Crystal; Case; Theory; Remark; log10 of the net rate per site in s⁻¹ at 150 °C, for this reaction in the absence of competing ones; log10 of the net rate per site in s⁻¹ at 250 °C, for this reaction in the absence of competing ones; log10 of the net rate per site in s⁻¹ at 350 °C, for this reaction in the absence of competing ones; log10 of the net rate per site in s⁻¹ at 450 °C, for this reaction in the absence of competing ones
amorphous SiO2 with 4.1 OH per nm², carrying the product of O-H* + Ru(dmpd)2 → O-Ru(dmpd)* + Hdmpd; reaction Ru(dmpd)* + H2 → RuH* + Hdmpd, 1.45 nm² cell, gas at 10 Pa; transition-state theory on ωB97M-V//r2SCAN+rVV10; "not checked against measurements; a spin crossing wasn't calculated; one patch of a glass that a learned potential made; the precursor's own reaction is doubtful; the product can fall back, so it assumes a further step that takes 1 s; the slab has a lower form"; -7.1; -7.8; -6.5; -4.3